Simulation summary

Within r2SCAN+U, LiV6O13 (C2/m) is found to have an imaginary part of the dielectric constant due to interband transitions at 0.5 eV of 1.2, an imaginary part of the dielectric constant due to interband transitions at 0.75 eV of 3.6, an imaginary part of the dielectric constant due to interband transitions at 1 eV of 5.4, an imaginary part of the dielectric constant due to interband transitions at 1.25 eV of 3.9, an imaginary part of the dielectric constant due to interband transitions at 1.5 eV of 5.4 and an imaginary part of the dielectric constant due to interband transitions at 2 eV of 2.3.
BaMg3Ir (Pm-3m) was studied in DFT (r2SCAN), where its imaginary part of the dielectric constant due to interband transitions at 0.5 eV equals 7.3, its imaginary part of the dielectric constant due to interband transitions at 0.75 eV equals 4.6, its imaginary part of the dielectric constant due to interband transitions at 1 eV equals 3.5, its imaginary part of the dielectric constant due to interband transitions at 1.25 eV equals 3.1, its imaginary part of the dielectric constant due to interband transitions at 1.5 eV equals 3.0 and its imaginary part of the dielectric constant due to interband transitions at 2 eV equals 11.
Ba3In2Sn4 (C2/m) was studied in DFT (r2SCAN), where its imaginary part of the dielectric constant due to interband transitions at 3 eV equals 17 and its imaginary part of the dielectric constant due to interband transitions at 5 eV equals 5.4.
Within DFT (r2SCAN), HfRhAl (Pnma) is found to have an imaginary part of the dielectric constant due to interband transitions at 3 eV of 15 and an imaginary part of the dielectric constant due to interband transitions at 5 eV of 7.1.
Sc2NiRh3 (R-3m) was studied in DFT (r2SCAN), where its imaginary part of the dielectric constant due to interband transitions at 0.5 eV equals 97, its imaginary part of the dielectric constant due to interband transitions at 0.75 eV equals 73, its imaginary part of the dielectric constant due to interband transitions at 1 eV equals 53, its imaginary part of the dielectric constant due to interband transitions at 1.25 eV equals 45, its imaginary part of the dielectric constant due to interband transitions at 1.5 eV equals 38 and its imaginary part of the dielectric constant due to interband transitions at 2 eV equals 34.
Within DFT (r2SCAN), Ba9Sn3N2 (P-3m1) is found to have an imaginary part of the dielectric constant due to interband transitions at 3 eV of 8.4 and an imaginary part of the dielectric constant due to interband transitions at 5 eV of 4.2.
CaCo2Ga2 (I4/mmm) was studied in DFT (r2SCAN), where its imaginary part of the dielectric constant due to interband transitions at 0.5 eV equals 36, its imaginary part of the dielectric constant due to interband transitions at 0.75 eV equals 47, its imaginary part of the dielectric constant due to interband transitions at 1 eV equals 30, its imaginary part of the dielectric constant due to interband transitions at 1.25 eV equals 41, its imaginary part of the dielectric constant due to interband transitions at 1.5 eV equals 35 and its imaginary part of the dielectric constant due to interband transitions at 2 eV equals 17.
Ti2TaPd (P4/mmm) was studied in DFT (r2SCAN), where its imaginary part of the dielectric constant due to interband transitions at 3 eV equals 14 and its imaginary part of the dielectric constant due to interband transitions at 5 eV equals 10.
Y2Pt6Sn (C2/m) was studied in DFT (r2SCAN), where its imaginary part of the dielectric constant due to interband transitions at 3 eV equals 13 and its imaginary part of the dielectric constant due to interband transitions at 5 eV equals 7.1.
Within DFT (r2SCAN), Zr3Pt4Zn2 (C2/m) is found to have an imaginary part of the dielectric constant due to interband transitions at 3 eV of 12 and an imaginary part of the dielectric constant due to interband transitions at 5 eV of 13.
SrAu9Al3 (C2/m) was studied in DFT (r2SCAN), where its imaginary part of the dielectric constant due to interband transitions at 3 eV equals 7.5 and its imaginary part of the dielectric constant due to interband transitions at 5 eV equals 5.1.
Within DFT (r2SCAN), Zr3Ni2Si4 (C2/m) is found to have an imaginary part of the dielectric constant due to interband transitions at 0.5 eV of 61, an imaginary part of the dielectric constant due to interband transitions at 0.75 eV of 39, an imaginary part of the dielectric constant due to interband transitions at 1 eV of 30, an imaginary part of the dielectric constant due to interband transitions at 1.25 eV of 27, an imaginary part of the dielectric constant due to interband transitions at 1.5 eV of 26 and an imaginary part of the dielectric constant due to interband transitions at 2 eV of 21.
Within DFT (r2SCAN), CeNi4Si (Cmmm) is found to have an imaginary part of the dielectric constant due to interband transitions at 3 eV of 13 and an imaginary part of the dielectric constant due to interband transitions at 5 eV of 6.2.
Within DFT (r2SCAN), Mg2Ni3Sb (R-3m) is found to have an imaginary part of the dielectric constant due to interband transitions at 0.5 eV of 49, an imaginary part of the dielectric constant due to interband transitions at 0.75 eV of 50, an imaginary part of the dielectric constant due to interband transitions at 1 eV of 42, an imaginary part of the dielectric constant due to interband transitions at 1.25 eV of 27, an imaginary part of the dielectric constant due to interband transitions at 1.5 eV of 22 and an imaginary part of the dielectric constant due to interband transitions at 2 eV of 13.
Sr2PdZn2 (Amm2) was studied in DFT (r2SCAN), where its imaginary part of the dielectric constant due to interband transitions at 3 eV equals 6.7 and its imaginary part of the dielectric constant due to interband transitions at 5 eV equals 3.5.
Within DFT (r2SCAN), Pd5Cu3 (Fmmm) is found to have an imaginary part of the dielectric constant due to interband transitions at 0.5 eV of 105, an imaginary part of the dielectric constant due to interband transitions at 0.75 eV of 52, an imaginary part of the dielectric constant due to interband transitions at 1 eV of 39, an imaginary part of the dielectric constant due to interband transitions at 1.25 eV of 30, an imaginary part of the dielectric constant due to interband transitions at 1.5 eV of 25 and an imaginary part of the dielectric constant due to interband transitions at 2 eV of 17.
Within DFT (r2SCAN), LaTiPt2Zn (I-4m2) is found to have an imaginary part of the dielectric constant due to interband transitions at 3 eV of 13 and an imaginary part of the dielectric constant due to interband transitions at 5 eV of 8.1.
Within DFT (r2SCAN), CaNiIn (C2/m) is found to have an imaginary part of the dielectric constant due to interband transitions at 0.5 eV of 69, an imaginary part of the dielectric constant due to interband transitions at 0.75 eV of 37, an imaginary part of the dielectric constant due to interband transitions at 1 eV of 29, an imaginary part of the dielectric constant due to interband transitions at 1.25 eV of 27, an imaginary part of the dielectric constant due to interband transitions at 1.5 eV of 22 and an imaginary part of the dielectric constant due to interband transitions at 2 eV of 13.
Within DFT (r2SCAN), CaRhZn4 (F-43m) is found to have an imaginary part of the dielectric constant due to interband transitions at 0.5 eV of 52, an imaginary part of the dielectric constant due to interband transitions at 0.75 eV of 16, an imaginary part of the dielectric constant due to interband transitions at 1 eV of 8.4, an imaginary part of the dielectric constant due to interband transitions at 1.25 eV of 3.7, an imaginary part of the dielectric constant due to interband transitions at 1.5 eV of 8.5 and an imaginary part of the dielectric constant due to interband transitions at 2 eV of 33.
KEuPd4 (F-43m) was studied in DFT (r2SCAN), where its imaginary part of the dielectric constant due to interband transitions at 0.5 eV equals 39, its imaginary part of the dielectric constant due to interband transitions at 0.75 eV equals 20, its imaginary part of the dielectric constant due to interband transitions at 1 eV equals 21, its imaginary part of the dielectric constant due to interband transitions at 1.25 eV equals 22, its imaginary part of the dielectric constant due to interband transitions at 1.5 eV equals 26 and its imaginary part of the dielectric constant due to interband transitions at 2 eV equals 15.
La2Y2In (R-3m) was studied in DFT (r2SCAN), where its imaginary part of the dielectric constant due to interband transitions at 0.5 eV equals 61, its imaginary part of the dielectric constant due to interband transitions at 0.75 eV equals 40, its imaginary part of the dielectric constant due to interband transitions at 1 eV equals 26, its imaginary part of the dielectric constant due to interband transitions at 1.25 eV equals 30, its imaginary part of the dielectric constant due to interband transitions at 1.5 eV equals 29 and its imaginary part of the dielectric constant due to interband transitions at 2 eV equals 27.
Within DFT (r2SCAN), Sc2PtSn2 (C2/m) is found to have an imaginary part of the dielectric constant due to interband transitions at 0.5 eV of 51, an imaginary part of the dielectric constant due to interband transitions at 0.75 eV of 37, an imaginary part of the dielectric constant due to interband transitions at 1 eV of 22, an imaginary part of the dielectric constant due to interband transitions at 1.25 eV of 23, an imaginary part of the dielectric constant due to interband transitions at 1.5 eV of 22 and an imaginary part of the dielectric constant due to interband transitions at 2 eV of 19.
Y3GeTe2 (C2/m) was studied in r2SCAN+rVV10, where its imaginary part of the dielectric constant due to interband transitions at 3 eV equals 6.9 and its imaginary part of the dielectric constant due to interband transitions at 5 eV equals 9.9.
AgTe (C2/m) was studied in r2SCAN+rVV10, where its imaginary part of the dielectric constant due to interband transitions at 3 eV equals 6.7 and its imaginary part of the dielectric constant due to interband transitions at 5 eV equals 8.8.
Ti3C2N (Immm) was studied in DFT (r2SCAN), where its imaginary part of the dielectric constant due to interband transitions at 3 eV equals 14 and its imaginary part of the dielectric constant due to interband transitions at 5 eV equals 11.
La4BiSb2P (P2/m) was studied in r2SCAN+rVV10, where its imaginary part of the dielectric constant due to interband transitions at 0.5 eV equals 7.6, its imaginary part of the dielectric constant due to interband transitions at 0.75 eV equals 12, its imaginary part of the dielectric constant due to interband transitions at 1 eV equals 11, its imaginary part of the dielectric constant due to interband transitions at 1.25 eV equals 11, its imaginary part of the dielectric constant due to interband transitions at 1.5 eV equals 11 and its imaginary part of the dielectric constant due to interband transitions at 2 eV equals 8.1.
Within DFT (r2SCAN), YPt2In2 (P4/nmm) is found to have an imaginary part of the dielectric constant due to interband transitions at 3 eV of 10 and an imaginary part of the dielectric constant due to interband transitions at 5 eV of 7.2.
Ba3In2 (C2/c) was studied in DFT (r2SCAN), where its imaginary part of the dielectric constant due to interband transitions at 3 eV equals 6.9 and its imaginary part of the dielectric constant due to interband transitions at 5 eV equals 3.8.
Within DFT (r2SCAN), Yb2PtGe6 (Amm2) is found to have an imaginary part of the dielectric constant due to interband transitions at 0.5 eV of 95, an imaginary part of the dielectric constant due to interband transitions at 0.75 eV of 66, an imaginary part of the dielectric constant due to interband transitions at 1 eV of 35, an imaginary part of the dielectric constant due to interband transitions at 1.25 eV of 29, an imaginary part of the dielectric constant due to interband transitions at 1.5 eV of 25 and an imaginary part of the dielectric constant due to interband transitions at 2 eV of 17.
Within DFT (r2SCAN), MgRh3Zn2 (P4/mmm) is found to have an imaginary part of the dielectric constant due to interband transitions at 0.5 eV of 46, an imaginary part of the dielectric constant due to interband transitions at 0.75 eV of 23, an imaginary part of the dielectric constant due to interband transitions at 1 eV of 16, an imaginary part of the dielectric constant due to interband transitions at 1.25 eV of 11, an imaginary part of the dielectric constant due to interband transitions at 1.5 eV of 8.1 and an imaginary part of the dielectric constant due to interband transitions at 2 eV of 9.9.
Ca2ZnAl (Amm2) was studied in DFT (r2SCAN), where its imaginary part of the dielectric constant due to interband transitions at 0.5 eV equals 42, its imaginary part of the dielectric constant due to interband transitions at 0.75 eV equals 40, its imaginary part of the dielectric constant due to interband transitions at 1 eV equals 33, its imaginary part of the dielectric constant due to interband transitions at 1.25 eV equals 31, its imaginary part of the dielectric constant due to interband transitions at 1.5 eV equals 20 and its imaginary part of the dielectric constant due to interband transitions at 2 eV equals 9.5.
VMnIrGa (I-4m2) was studied in DFT (r2SCAN), where its imaginary part of the dielectric constant due to interband transitions at 3 eV equals 19 and its imaginary part of the dielectric constant due to interband transitions at 5 eV equals 9.4.